* gas-phase reaction Al(C2H5)2(EtCp) → Al(cyclo[C(CH2CH2)CHCHCHCH])(C2H5) + C2H6: ωB97M-V//PBE0-D3(BJ) (remark: not checked against measurements) enthalpy change for the reaction at 298 K 55.3 kJ/mol
* the gas-phase reaction AlH2(OEt) → AlH3 + MeCHO: ωB97M-V//PBE0-D3(BJ) (remark: not checked against measurements) ΔH(298 K) of reaction 199.3 kJ/mol, ΔG_rxn at 298 K and 1 bar 157 kJ/mol, ΔG_rxn at 500 K and 1 bar 128 kJ/mol, ΔG_rxn at 700 K and 1 bar 99 kJ/mol
* the gas-phase protolysis Pt(MeCp)(CH3)3 + CH3CH(CH3)OH → Pt(CH3CH(CH3)O)(MeCp)(CH3)2 + CH4: PW6B95-D3(BJ)//ωB97X-D3(BJ) (remark: the same calculation in ωB97M-V missed its lab check on transition metals' reaction enthalpies) molar reaction enthalpy Δ_rH at T = 298 K 16.8 kJ/mol
* the gas-phase protolysis Ru(EtCp)(dmpd) + HCl → Ru(EtCp)Cl + Hdmpd, Hdmpd: 2,4-dimethyl-1,3-pentadiene, dmpd: 2,4-dimethylpentadienyl: ωB97M-V//ωB97X-D3(BJ) (remark: this method missed its lab check on transition metals' reaction enthalpies) molar reaction enthalpy Δ_rH at T = 298 K 108.1 kJ/mol, Gibbs free energy of reaction at 100 °C and 1 bar 73.5 kJ/mol, Gibbs free energy of reaction at 200 °C and 1 bar 64.9 kJ/mol, Gibbs free energy of reaction at 300 °C and 1 bar 56.7 kJ/mol, Gibbs free energy of reaction at 400 °C and 1 bar 48.8 kJ/mol
* gas-phase reaction Ta(nPr)F4 → TaHF4 + propene: PBE0-D3(BJ) (remark: not checked against measurements) ΔH(298 K) of reaction 140.2 kJ/mol, entropy of reaction, ΔS_rxn (T = 298 K, P = 1 bar) 163 J/(mol K)
* insertion reaction WF₆ + SiF₂ → W(SiF₃)F₅ in the gas phase: CCSD(T)//ωB97X-D3(BJ) (remark: the same calculation in ωB97M-V missed its lab check on transition metals' reaction enthalpies) molar reaction enthalpy Δ_rH at T = 298 K -109.3 kJ/mol
* gas-phase reaction Al(CH3)ClI → AlClI + CH3: rev-vdW-DF2//PBE0-D3(BJ) (remark: not checked against measurements) enthalpy change for the reaction at 298 K 320.4 kJ/mol
* gas-phase protolysis Al(CH3CH(CH3)O)(CH3)2 + HCl → Al(CH3CH(CH3)O)(CH3)Cl + CH4: PW6B95-D3(BJ)//ωB97X-D3(BJ) molar reaction enthalpy Δ_rH at T = 298 K -172.2 kJ/mol
* gas-phase reaction Si(CH3)3(OCH3) + Si(O)(OSiH3)3 → Si(CH3)3(OCH2) + Si(OH)(OSiH3)3, second reactant: a molecular model of a non-bridging oxygen, which is an Si-O radical; surface modeled: silica: PW6B95-D3(BJ)//ωB97X-D3(BJ) (remark: not checked against measurements) molar reaction enthalpy Δ_rH at T = 298 K -106.2 kJ/mol
* gas-phase reaction SiH3F → SiH2F + H: CCSD(T)//PBE0-D3(BJ) (remark: not checked against measurements) enthalpy change for the reaction at 298 K 394.9 kJ/mol
* the gas-phase reaction CH3CHCCCH2 → CH2CCCCH2 + H2: r2SCAN-D4//PBE0-D3(BJ) (remark: not checked against measurements) enthalpy change for the reaction at 298 K 147.7 kJ/mol
* the gas-phase reaction GaH2(tBu) → GaH3 + Me2C=CH2: PBE0-D3(BJ) (remark: not checked against measurements) ΔH(298 K) of reaction 89.9 kJ/mol, entropy of reaction, ΔS_rxn (T = 298 K, P = 1 bar) 130 J/(mol K)
* vapor-phase ligand metathesis of SiBr₄ with BH₃ giving SiHBr₃ and BH₂Br: PBE0-D3(BJ)//ωB97X-D3(BJ) (remark: not checked against measurements) molar reaction enthalpy Δ_rH at T = 298 K -12.0 kJ/mol
* gas-phase abstraction Cu(acac)2 + OH → Cu(CH3C(O)CHC(CH2)O)(acac) + H2O, acac: acetylacetonate: ωB97M-V//ωB97X-D3(BJ) (remark: this method missed its lab check on transition metals' reaction enthalpies) molar reaction enthalpy Δ_rH at T = 298 K -93.7 kJ/mol, Gibbs free energy of reaction at 100 °C and 1 bar -100.2 kJ/mol, Gibbs free energy of reaction at 200 °C and 1 bar -102.2 kJ/mol, Gibbs free energy of reaction at 300 °C and 1 bar -104.4 kJ/mol, Gibbs free energy of reaction at 400 °C and 1 bar -106.6 kJ/mol
* formation of W(CH₃O)(OH)Cl₂ from WO₂Cl₂ and CH₄ via gas-phase addition: ωB97M-V//ωB97X-D3(BJ) (remark: not checked against measurements; strong spin-orbit coupling is left out) molar reaction enthalpy Δ_rH at T = 298 K 182.5 kJ/mol, Gibbs free energy of reaction at 100 °C and 1 bar 220.0 kJ/mol, Gibbs free energy of reaction at 200 °C and 1 bar 231.1 kJ/mol, Gibbs free energy of reaction at 300 °C and 1 bar 242.3 kJ/mol, Gibbs free energy of reaction at 400 °C and 1 bar 253.4 kJ/mol
* gas-phase reaction BiH3 + NH3 → BiH2(NH2) + H2: ωB97M-V//PBE0-D3(BJ) (remark: not checked against measurements) ΔH(298 K) of reaction 47.1 kJ/mol, ΔG_rxn at 298 K and 1 bar 50 kJ/mol, ΔG_rxn at 500 K and 1 bar 50 kJ/mol, ΔG_rxn at 700 K and 1 bar 50 kJ/mol